MACE-MPA-0 (machine-learned potential) gives Al3Ge (aluminum germanide) in P63/mmc, #194 a ΔHf of 0.11 eV per atom.

DFT (PBEsol) gives ordered Ge0.125Si0.875 in C2/m, #12 a ΔHf of 0.01 eV per atom.

DFT-LDA gives Al2NP in P3m1, #156 (remark: doubtful: it includes the strain energy of another functional's geometry) a ΔHf of -0.89 eV per atom.

DFT (PBE) predicts that NaBiSn2O6 (sodium bismuth tin oxide) in R3, #146 (remark: doubtful: it includes the strain energy of another functional's geometry) has a ΔHf of -1.41 eV per atom.

DFT (PBE) predicts that a 2D slab of ordered Sc2Se0.5Te2S0.5 has a ΔHf of -1.24 eV per atom.

PET-MAD-S 1.6+D3(BJ) (machine-learned potential) gives a sheet of W2MoS6 in Cm (1 layer) a ΔHf of -0.94 eV per atom.

DFT (PBE) gives Ta2TiC3 (tantalum titanium carbide) in P-3m1, #164 a ΔHf of -0.77 eV per atom.

DFT (PBE) gives TiSn3O8 in P3m1 (remark: doubtful: it includes the strain energy of another functional's geometry) a ΔHf of -1.69 eV per atom.

DFT (PBE) gives WC-type niobium nitride (remark: doubtful: it includes the strain energy of another functional's geometry) a ΔHf of -1.17 eV per atom. Experiment gives NbN (phase not stated) a formation enthalpy of -235.1 kJ/mol (298 K).

PBE+D3(BJ) predicts that InGaO3 (indium gallium oxide) in Cm, #8 (remark: doubtful: it includes the strain energy of another functional's geometry) has a ΔHf of -1.61 eV per atom.

rev-vdW-DF2 gives a 2D slab of ScGe2SbSe5 in P3m1, #156 (number of layers: 1) a ΔHf of -0.61 eV per atom.

DFT-LDA gives ordered In0.5Ga0.25Al0.25Sb in Cm, #8 a ΔHf of -0.13 eV per atom.